Computed values

Hf1 Mg1 O6 W1 (space group P42nm, #102) was studied in r2SCAN meta-GGA, where its average Bader charge of Mg equals 1.77 e, its average Bader charge of Hf equals 2.75 e, its average Bader charge of W equals 3.21 e and its average Bader charge of O equals -1.29 e.

Au1 Ga1 Pd1 Zn1 (space group F-43m, #216) was studied in r2SCAN meta-GGA, where its average Bader charge of Pd equals -0.47 e, its average Bader charge of Au equals -0.75 e, its average Bader charge of Zn equals 0.59 e and its average Bader charge of Ga equals 0.63 e.